Crystal	Case	Functional	Result
CeF(OH)(H2O)6²⁺ (aq)	square antiprismatic, spin multiplicity 1	ωB97M-V/SMD//B3LYP-D4 with no outer waters	HOMO energy -11.699 eV; LUMO energy (may be a diffuse state) -1.877 eV; continuum solvation energy -1019.5 kJ/mol; dipole moment (about the center of mass) 17.94 D
RuF5(OH)²⁻ ion in water solution	octahedral structure, 2S + 1 = 3	ωB97M-V/SMD//B3LYP-D4 with no outer waters	HOMO energy -8.938 eV; LUMO energy (may be a diffuse state) -0.565 eV; continuum solvation energy -862.2 kJ/mol; dipole moment (about the center of mass) 3.06 D
aqueous species NiCl2(OH)(H2O)3⁻	octahedral structure, 2S + 1 = 3	ωB97M-V/SMD//B3LYP-D4 with no outer waters	HOMO energy -9.155 eV; LUMO energy (may be a diffuse state) 0.699 eV; continuum solvation energy -280.6 kJ/mol; dipole moment (about the center of mass) 6.89 D
aqueous species Cu(C2H5O7P2)(H2O)4⁻	distorted square pyramidal, doublet, ligand bound by 1 phosphoryl O, protonated at alcohol O and phosphoryl O; ligand, in any protonation state: 1-hydroxyethane-1,1-diphosphonate	ωB97M-V/SMD//B3LYP-D4 with no outer waters	HOMO energy -9.251 eV; LUMO energy (may be a diffuse state) -0.589 eV; continuum solvation energy -477.6 kJ/mol; dipole moment (about the center of mass) 23.21 D
MnCl3(OH)²⁻ ion in water solution	tetrahedral, sextet	ωB97M-V/SMD//B3LYP-D4 with no outer waters	HOMO energy -8.505 eV; LUMO energy (may be a diffuse state) 0.763 eV; continuum solvation energy -746.1 kJ/mol; dipole moment (about the center of mass) 1.79 D
aqueous [Cd(C2H2N3)(H2O)5]⁺	octahedral, singlet, ligand bound by 1 ring N; ligand, in any protonation state: 1,2,4-triazole	ωB97M-V/SMD//B3LYP-D4 with no outer waters	HOMO energy -9.530 eV; LUMO energy (may be a diffuse state) 0.382 eV; continuum solvation energy -381.6 kJ/mol; dipole moment (about the center of mass) 17.19 D
aqueous C3H3N2⁻ ion	singlet; ligand, in any protonation state: pyrazole	ωB97M-V/SMD//B3LYP-D4 with no outer waters	HOMO energy -8.296 eV; LUMO energy (may be a diffuse state) 1.529 eV; continuum solvation energy -266.8 kJ/mol; dipole moment (about the center of mass) 5.04 D
Hf(H3SiO4)(OH)5²⁻ ion in water solution	octahedral, singlet, ligand bound by 1 O, protonated at O ×3; ligand, in any protonation state: silicate	ωB97M-V/SMD//B3LYP-D4 with no outer waters	HOMO energy -9.882 eV; LUMO energy (may be a diffuse state) 0.755 eV; continuum solvation energy -838.8 kJ/mol; dipole moment (about the center of mass) 6.65 D
aqueous [In(C2H4NO2)(H2O)4]²⁺	octahedral, singlet, ligand bound by 1 amine N and 1 carboxyl O; ligand, in any protonation state: glycinate	ωB97M-V/SMD//B3LYP-D4 with no outer waters	HOMO energy -10.420 eV; LUMO energy (may be a diffuse state) -0.039 eV; continuum solvation energy -1083.1 kJ/mol; dipole moment (about the center of mass) 22.48 D
[Ru(HO2)(OH)3(H2O)2] species in an aqueous medium	octahedral, triplet, ligand bound by 1 O, protonated at O; ligand, in any protonation state: peroxide	ωB97M-V/SMD//B3LYP-D4 with no outer waters	HOMO energy -9.569 eV; LUMO energy (may be a diffuse state) -0.766 eV; continuum solvation energy -163.9 kJ/mol; dipole moment 8.62 D
aqueous [TiCl6]²⁻	octahedral, singlet	ωB97M-V/SMD//B3LYP-D4 with no outer waters	HOMO energy -9.379 eV; LUMO energy (may be a diffuse state) -0.770 eV; continuum solvation energy -667.3 kJ/mol; dipole moment (about the center of mass) 0.01 D
aqueous species VF6⁻	singlet with an octahedral ligand arrangement	ωB97M-V/SMD//B3LYP-D4 with no outer waters	HOMO energy -13.210 eV; LUMO energy (may be a diffuse state) -2.510 eV; continuum solvation energy -196.4 kJ/mol; dipole moment (about the center of mass) 0.00 D